First-principles data

Calculations on a (100) film of BaMgAu2Zn (about 9 Å thick, with Pd for the outermost Au) with WC yield a density of electronic states g(E) within roughly 0.2 eV on either side of the Fermi level of 0.471 states/eV per atom.
Calculations on a neutral Hf vacancy in Hf2AlN in R-3m (28-atom cell, from the pure elements) with optB86b-vdW (remark: doubtful: it includes the strain energy of another functional's geometry) yield a formation energy E_f of 2.72 eV.
With r²SCAN-L, we obtain for Ti substituting for V (13-fold site) in V3Pd2 in I4/mmm (1 in 15) (remark: doubtful: it includes the strain energy of another functional's geometry) a substitution energy E_sub of -0.42 eV.
Calculations on a neutral nickel-site vacancy (V_{Ni}) (site 2 of 3) in Sr2Ni4SnSb3 in P-4m2, tetragonal (supercell of 30 atoms) with N12 yield a density of electronic states g(E) within roughly 0.4 eV on either side of the Fermi level of 0.591 states/eV per atom.